First-principles data

According to DFT-r2SCAN, HfTi₂V₆Mn₃ (Immm, orthorhombic) ((001) biaxial strain, ε = -2.4%) has a near-Fermi-level density of states (DOS, window half-width ≈ 0.4 eV) of 0.973 states/eV per atom, a strain energy of 17.27 meV per atom and a mean in-plane normal stress in the tension-positive convention of -8.603 GPa.

According to GFN1-xTB (tight binding), CdGa₂O₄ spinel has a volume of 12.3 Å3/atom.